Simulation summary

With HSE06+SOC, we obtain for n-type carriers in cesium peroxodisulfate (Cs$_2$S$_2$O$_8$) [P2$_1$/c, monoclinic] (remark: The electrons are so heavy that they may hop rather than move in bands, which the calculation assumes) a Seebeck coefficient at 900 K (doping 1e+18 per cm³) of -784 μV/K, a Seebeck coefficient at 900 K (doping 1e+19 per cm³) of -586 μV/K, a Seebeck coefficient at 900 K (doping 1e+20 per cm³) of -386 μV/K and a Seebeck coefficient at 900 K (doping 1e+21 per cm³) of -179 μV/K. With r²SCAN+SOC, we obtain for n-type carriers in Na$_8$CeSi$_6$O$_{18}$ [R$\bar{3}$m, rhombohedral] (remark: The electrons are so heavy that they may hop rather than move in bands, which the calculation assumes) a Seebeck coefficient at 900 K (doping 1e+19 per cm³) of -722 μV/K, a Seebeck coefficient at 900 K (doping 1e+20 per cm³) of -526 μV/K and a Seebeck coefficient at 900 K (doping 1e+21 per cm³) of -348 μV/K. Calculations on n-type carriers in disodium diselenide (Na$_2$Se$_2$) [P6$_3$/mmc, hexagonal] with HSE06+SOC yield a Seebeck coefficient at 900 K (doping 1e+18 per cm³) of -525 μV/K, a Seebeck coefficient at 900 K (doping 1e+19 per cm³) of -330 μV/K and a Seebeck coefficient at 900 K (doping 1e+20 per cm³) of -160 μV/K. With HSE06+SOC, we obtain for holes in ScHCl [R-3m] a Seebeck coefficient at 900 K (doping 1e+18 per cm³) of -33 μV/K, a Seebeck coefficient at 900 K (doping 1e+19 per cm³) of -32 μV/K, a Seebeck coefficient at 900 K (doping 1e+20 per cm³) of -27 μV/K and a Seebeck coefficient at 900 K (doping 1e+21 per cm³) of 22 μV/K. Calculations on electrons in CaMgSi2O6 [C2/c] with r²SCAN+SOC yield a Seebeck coefficient at 900 K (doping 1e+18 per cm³) of -544 μV/K, a Seebeck coefficient at 900 K (doping 1e+19 per cm³) of -347 μV/K and a Seebeck coefficient at 900 K (doping 1e+20 per cm³) of -163 μV/K. With r²SCAN+SOC, we obtain for n-type carriers in Ba$_3$Ga$_2$HfO$_8$ [P$\bar{3}$m1, trigonal] a Seebeck coefficient at 900 K (doping 1e+18 per cm³) of -534 μV/K, a Seebeck coefficient at 900 K (doping 1e+19 per cm³) of -338 μV/K, a Seebeck coefficient at 900 K (doping 1e+20 per cm³) of -158 μV/K and a Seebeck coefficient at 900 K (doping 1e+21 per cm³) of -88 μV/K. With HSE06+SOC, we obtain for holes in Zr3Pd4Bi4 [I-42m] a Seebeck coefficient at 900 K (doping 1e+18 per cm³) of -74 μV/K, a Seebeck coefficient at 900 K (doping 1e+19 per cm³) of 296 μV/K, a Seebeck coefficient at 900 K (doping 1e+20 per cm³) of 314 μV/K and a Seebeck coefficient at 900 K (doping 1e+21 per cm³) of 135 μV/K. With r²SCAN+SOC, we obtain for n-type carriers in La$_3$BO$_3$N$_2$ [Pnma, orthorhombic] a Seebeck coefficient at 900 K (doping 1e+18 per cm³) of -584 μV/K, a Seebeck coefficient at 900 K (doping 1e+19 per cm³) of -387 μV/K, a Seebeck coefficient at 900 K (doping 1e+20 per cm³) of -196 μV/K and a Seebeck coefficient at 900 K (doping 1e+21 per cm³) of -50 μV/K.